DFT results

ThGa2 (I41/amd) was studied in r2SCAN+rVV10, from the optical spectrum, where its Drude plasma frequency equals 2.02 eV. Within r2SCAN, from the optical spectrum, SnTaS2 (P63/mmc) is found to have a Drude plasma frequency of 4.34 eV. Within r2SCAN, from the optical spectrum, MoSe2S2 (R-3) is found to have a Drude plasma frequency of 2.19 eV. Within PBEsol, from the optical spectrum, chrome carbide (Cr3C2) (Cmcm) (wavelength: 633, thickness: 10) is found to have a Drude plasma frequency of 3.81 eV. Within PBEsol, from the optical spectrum, SrGe3 (Pm-3m) (wavelength: 532, thickness: 10) is found to have a Drude plasma frequency of 4.95 eV. Within r2SCAN+rVV10, from the optical spectrum, BaHg2Tl6 (P4/mmm) is found to have a Drude plasma frequency of 4.84 eV. CaLu2C6 (I4/mmm) was studied in r2SCAN, from the optical spectrum, where its Drude plasma frequency equals 5.15 eV. BaPd2Ge2 (I4/mmm) (wavelength: 633, thickness: 10) was studied in PBE, from the optical spectrum, where its Drude plasma frequency equals 4.70 eV. Within r2SCAN+rVV10, from the optical spectrum, Y2PBr2 (R-3m) is found to have a Drude plasma frequency of 3.37 eV. Within r2SCAN, from the optical spectrum, NaPo6Te2 (R-3) is found to have a Drude plasma frequency of 3.68 eV. SrCdSn (Pnma) was studied in r2SCAN, from the optical spectrum, where its Drude plasma frequency equals 1.65 eV. BaPt2 (P6/mmm) was studied in r2SCAN, from the optical spectrum, where its Drude plasma frequency equals 1.15 eV. LiCu2Ge (Fm-3m) was studied in r2SCAN, from the optical spectrum, where its Drude plasma frequency equals 7.70 eV. CaNiAs (I41md) was studied in r2SCAN, from the optical spectrum, where its Drude plasma frequency equals 3.78 eV. CaNi2Si (P63/mmc) was studied in r2SCAN, from the optical spectrum, where its Drude plasma frequency equals 5.58 eV. Sr2Pd2SiP (P-6m2) (wavelength: 633, thickness: 10) was studied in r2SCAN, from the optical spectrum, where its Drude plasma frequency equals 5.28 eV. Within r2SCAN, from the optical spectrum, CaPt2Zn2 (I4/mmm) is found to have a Drude plasma frequency of 5.51 eV. Within r2SCAN, from the optical spectrum, ScTiN2 (R-3m) is found to have a Drude plasma frequency of 5.74 eV. Within PBEsol, from the optical spectrum, Sc4Pt3 (P4/mmm) (wavelength: 633, thickness: 10) is found to have a Drude plasma frequency of 4.14 eV. Pd3CuIn2 (P-3m1) (wavelength: 633, thickness: 10) was studied in PBEsol, from the optical spectrum, where its Drude plasma frequency equals 7.29 eV. Li2ZnGa (R-3m) was studied in r2SCAN+rVV10, from the optical spectrum, where its Drude plasma frequency equals 7.13 eV. Within r2SCAN+rVV10, from the optical spectrum, TlIBr (I4/mmm) is found to have a Drude plasma frequency of 4.54 eV. Within r2SCAN, from the optical spectrum, Sc4S5 (I4/m) is found to have a Drude plasma frequency of 3.85 eV. Within r2SCAN, from the optical spectrum, BaNbTe3 (P63/mmc) is found to have a Drude plasma frequency of 2.10 eV.